Calculated properties

r2SCAN+rVV10 predicts that C10H14CuN4O12 (P-1) has a ratio of bulk to shear moduli (K/G) of 2.56, a longitudinal speed of sound of 4.41 km s⁻¹, a v_t of 2.23 km s⁻¹, a mean acoustic wave velocity of 2.50 km s⁻¹, a Debye temperature of 358 K and a minimum lattice thermal conductivity κ_min of 1.1 W m⁻¹ K⁻¹.
r2SCAN meta-GGA predicts that Pd4RhMg5 (P4/mmm) (remark: metallic, and in good metals electrons carry most of the heat) has a ratio of bulk to shear moduli (K/G) of 2.59, a longitudinal speed of sound of 4.87 km s⁻¹, a v_t of 2.46 km s⁻¹, a mean acoustic wave velocity of 2.76 km s⁻¹, a Debye temperature of 330 K and a minimum lattice thermal conductivity κ_min of 0.88 W m⁻¹ K⁻¹.
r2SCAN meta-GGA predicts that Y2OS (P4/nmm) (remark: metallic, and in good metals electrons carry most of the heat) has a ratio of bulk to shear moduli (K/G) of 1.97, a longitudinal speed of sound of 5.63 km s⁻¹, a v_t of 3.10 km s⁻¹, a mean acoustic wave velocity of 3.45 km s⁻¹, a Debye temperature of 375 K and a minimum lattice thermal conductivity κ_min of 0.88 W m⁻¹ K⁻¹.
r2SCAN meta-GGA predicts that Ba2Au4Ge3Sb (P-4m2) (remark: metallic, and in good metals electrons carry most of the heat) has a ratio of bulk to shear moduli (K/G) of 3.13, a longitudinal speed of sound of 3.24 km s⁻¹, a v_t of 1.53 km s⁻¹, a mean acoustic wave velocity of 1.73 km s⁻¹, a Debye temperature of 179 K and a minimum lattice thermal conductivity κ_min of 0.42 W m⁻¹ K⁻¹.
r2SCAN meta-GGA predicts that PtPdLa2Si4 (Amm2) (remark: metallic, and in good metals electrons carry most of the heat) has a ratio of bulk to shear moduli (K/G) of 1.95, a longitudinal speed of sound of 5.21 km s⁻¹, a v_t of 2.87 km s⁻¹, a mean acoustic wave velocity of 3.20 km s⁻¹, a Debye temperature of 353 K and a minimum lattice thermal conductivity κ_min of 0.84 W m⁻¹ K⁻¹.
r2SCAN meta-GGA predicts that InNi2Dy4Ge4 (C2/m) (remark: metallic, and in good metals electrons carry most of the heat) has a ratio of bulk to shear moduli (K/G) of 1.57, a longitudinal speed of sound of 4.47 km s⁻¹, a v_t of 2.62 km s⁻¹, a mean acoustic wave velocity of 2.91 km s⁻¹, a Debye temperature of 321 K and a minimum lattice thermal conductivity κ_min of 0.74 W m⁻¹ K⁻¹.
r2SCAN meta-GGA gives La2Ni4GaGe3 (P-4m2) (remark: metallic, and in good metals electrons carry most of the heat) a ratio of bulk to shear moduli (K/G) of 2.76, a longitudinal speed of sound of 4.77 km s⁻¹, a v_t of 2.36 km s⁻¹, a mean acoustic wave velocity of 2.65 km s⁻¹, a Debye temperature of 306 K and a minimum lattice thermal conductivity κ_min of 0.80 W m⁻¹ K⁻¹.
r2SCAN meta-GGA gives YPd8Al4 (I4/mmm) (remark: metallic, and in good metals electrons carry most of the heat) a ratio of bulk to shear moduli (K/G) of 2.79, a longitudinal speed of sound of 5.09 km s⁻¹, a v_t of 2.51 km s⁻¹, a mean acoustic wave velocity of 2.82 km s⁻¹, a Debye temperature of 335 K and a minimum lattice thermal conductivity κ_min of 0.90 W m⁻¹ K⁻¹.
r2SCAN meta-GGA gives Ba2ZnB6O12 (P-1) a ratio of bulk to shear moduli (K/G) of 2.07, a longitudinal speed of sound of 4.46 km s⁻¹, a v_t of 2.42 km s⁻¹, a mean acoustic wave velocity of 2.70 km s⁻¹, a Debye temperature of 348 K and a minimum lattice thermal conductivity κ_min of 0.97 W m⁻¹ K⁻¹.
r2SCAN+U gives ScNiF6 (R-3) a ratio of bulk to shear moduli (K/G) of 0.71, a longitudinal speed of sound of 4.46 km s⁻¹, a v_t of 3.12 km s⁻¹, a mean acoustic wave velocity of 3.39 km s⁻¹, a Debye temperature of 429 K and a minimum lattice thermal conductivity κ_min of 1.1 W m⁻¹ K⁻¹.
r2SCAN meta-GGA gives In4Au3Ca2Si2 (Cmmm) (remark: metallic, and in good metals electrons carry most of the heat) a ratio of bulk to shear moduli (K/G) of 2.79, a longitudinal speed of sound of 3.73 km s⁻¹, a v_t of 1.84 km s⁻¹, a mean acoustic wave velocity of 2.06 km s⁻¹, a Debye temperature of 217 K and a minimum lattice thermal conductivity κ_min of 0.51 W m⁻¹ K⁻¹.
r2SCAN+rVV10 gives C10H2Ag4O8 (P21/c) a ratio of bulk to shear moduli (K/G) of 2.84, a longitudinal speed of sound of 3.87 km s⁻¹, a v_t of 1.89 km s⁻¹, a mean acoustic wave velocity of 2.13 km s⁻¹, a Debye temperature of 282 K and a minimum lattice thermal conductivity κ_min of 0.84 W m⁻¹ K⁻¹.
r2SCAN meta-GGA predicts that Al3Cu2Sc (P6/mmm) (remark: metallic, and in good metals electrons carry most of the heat) has a ratio of bulk to shear moduli (K/G) of 1.37, a longitudinal speed of sound of 7.00 km s⁻¹, a v_t of 4.26 km s⁻¹, a mean acoustic wave velocity of 4.71 km s⁻¹, a Debye temperature of 561 K and a minimum lattice thermal conductivity κ_min of 1.4 W m⁻¹ K⁻¹.
r2SCAN meta-GGA predicts that Mn12Th (I-4m2) (remark: metallic, and in good metals electrons carry most of the heat) has a ratio of bulk to shear moduli (K/G) of 1.20, a longitudinal speed of sound of 4.52 km s⁻¹, a v_t of 2.84 km s⁻¹, a mean acoustic wave velocity of 3.13 km s⁻¹, a Debye temperature of 367 K and a minimum lattice thermal conductivity κ_min of 0.88 W m⁻¹ K⁻¹.
r2SCAN meta-GGA predicts that Pt6CuIn (P4/mmm) (remark: metallic, and in good metals electrons carry most of the heat) has a ratio of bulk to shear moduli (K/G) of 3.89, a longitudinal speed of sound of 4.11 km s⁻¹, a v_t of 1.80 km s⁻¹, a mean acoustic wave velocity of 2.03 km s⁻¹, a Debye temperature of 244 K and a minimum lattice thermal conductivity κ_min of 0.70 W m⁻¹ K⁻¹.
r2SCAN meta-GGA gives CuPtLa2 (Amm2) (remark: metallic, and in good metals electrons carry most of the heat) a ratio of bulk to shear moduli (K/G) of 4.82, a longitudinal speed of sound of 3.14 km s⁻¹, a v_t of 1.27 km s⁻¹, a mean acoustic wave velocity of 1.43 km s⁻¹, a Debye temperature of 145 K and a minimum lattice thermal conductivity κ_min of 0.37 W m⁻¹ K⁻¹.